Li2YBS4 (I-42m) / HSE06 / computed energy gap 2.43 eV
BeCO3 (P213) / DD-r²SCANH / computed energy gap 11.52 eV
ZnCu2MgLu2 (Cmcm) / r2SCAN / volume per atom 18.2 Å³ per atom
Au2BaO2 (I41/amd) / r2SCAN / net magnetic moment μ 0.00 Bohr magnetons per atom
La2Co2Cl (P-6m2) / PBEsol+DMFT at 600 K with a fixed double counting, paramagnetic / DMFT-calculated electronic gap of the paramagnet 0.0 eV / m*/m_DFT from DMFT 1.4 / DMFT Sommerfeld coefficient per mole of formula units 18.4 mJ/(mol K²) / largest unscreened (instantaneous) local moment along one axis within DMFT 1.49 μB / largest long-lived local moment of the paramagnet along a single axis from dynamical mean-field theory 0.3 μB
LaBa2Li2N3 (P3m1) / rev-vdW-DF2 / depth of the highest occupied state below the vacuum level in an isolated layer 2.33 eV / vacuum level offset ΔE_vac between the two sides of an isolated layer 0.09 eV / computed E_g(monolayer) − E_g(bulk) 0.00 eV / net sheet magnetisation of a free-standing layer 0 μB per nm² / exfoliation energy 19.7 meV Å⁻²
ThCu2Ba2O6 (I4/mmm) / r2SCAN / volume per atom 14.6 Å³ per atom
Co2ScC2 (P-3m1) / r2SCAN / ρ 6.18 g/cm3 / formation energy with respect to competing phases 57 meV atom⁻¹ / atomization energy per atom 5.97 eV atom⁻¹ / Fermi-level density of states 0.57 per eV per atom
GaRe2O6 (P42/mnm) / PBEsol / ρ 9.60 g/cm3 / Fermi-level density of states 0.27 per eV per atom
Ga2ReGe (P21/c), non-spin-polarized / PBE / formation energy per atom -0.10 eV atom⁻¹
fluorite-type HgF2 / HSE06, on r²SCAN's cells / dE_g/dP (HSE06) 2.0 meV per GPa / dE_g/d(ln V) (HSE06) -0.21 eV
TiCsI3 (P63/mmc) / r²SCAN+rVV10 / volume per atom 38.9 Å³ per atom
orthorhombic CaCl2 (Pnnm) / r2SCAN / ρ 2.19 g/cm3 / formation energy with respect to competing phases -252 meV atom⁻¹ / atomization energy per atom 4.30 eV atom⁻¹ [expt.: density 2.22 g/cm³ (298 K), cohesive energy 4.23 eV per atom]
CsAsF6 (F-43m) / r2SCAN / bulk modulus 7 GPa
KNaAg2F5 (Pmc21) / r2SCAN / ρ 4.46 g/cm3 / formation energy with respect to competing phases 45 meV atom⁻¹ / atomization energy per atom 3.34 eV atom⁻¹ / Fermi-level density of states 0.30 per eV per atom
MoNbB (Fmmm) / PBE / net magnetic moment μ 0.00 Bohr magnetons per atom